Calculated properties

At the DFT-PBEsol level, Sn_In in CuInO₂ (P6₃/mmc, #194) (-3.6% equibiaxial strain parallel to (0001), Sn doping level 12.5%) shows a unit-cell edge length a of 3.181 Å, a unit-cell parameter c of 11.86 Å, an average bond length at the dopant site (6 nearest neighbors) of 2.100 Å and a relative change in volume per atom of 0.575 %. According to DFT-PBEsol, vacancy-ordered double perovskite Cs₂SnCl₆ (Fm-3m, #225) has a unit-cell edge length a of 10.36 Å, a theoretical density of 3.568 g/cm3, a mean nearest-neighbour (NN) spacing of 2.721 Å and a Cs–neighbour distance averaged over the 12 closest atoms of 3.665 Å. Measurements on it find a = 10.37 Å (K2PtCl6 type (J1_1)). According to DFT-PBE, I_Se in Pb₃Se₂Te (C2/m, #12) (substituted fraction x = 1/10) has a unit-cell edge length a of 7.851 Å, a unit-cell edge length b of 13.49 Å, a unit-cell parameter c of 4.507 Å, an average bond length at the dopant site (6 nearest neighbors) of 3.432 Å and a relative change in volume per atom of 1.937 %. At the DFT-r2SCAN level, Ge_Sb (next to 1 B and 3 Ga) in GaBSb₂ (R3m, #160) (25% Ge-doped) shows a unit-cell edge length a of 3.883 Å, a unit-cell parameter c of 19.98 Å, an average bond length at the dopant site (4 nearest neighbors) of 2.355 Å and a relative change in volume per atom of -6.951 %. At the DFT-PBEsol level, a (110) film of ScAu2In (about 7 Å thick) shows a unit-cell edge length a of 4.728 Å, a unit-cell edge length b of 6.686 Å, a mean nearest-neighbour (NN) spacing of 2.866 Å and a thickness between the outermost atoms of 5.098 Å. According to DFT-r2SCAN, Sc4InN5 (I4/m) has a unit-cell edge length a of 7.187 Å and a unit-cell parameter c of 4.536 Å. At the DFT-PBEsol level, Ti₂SiGeO₈ (Immm, #71) shows a unit-cell edge length a of 5.680 Å, a unit-cell edge length b of 6.322 Å and a unit-cell parameter c of 6.348 Å. According to DFT-PBE, NiCu₃ (Fm-3m, #225) has a unit-cell edge length a of 5.714 Å.